Simulation summary

With LDA, we obtain for a nanosheet of rhombohedral bismuth triselenide [R-3m] (thickness 1 layer) a formation energy of -0.4 eV atom⁻¹.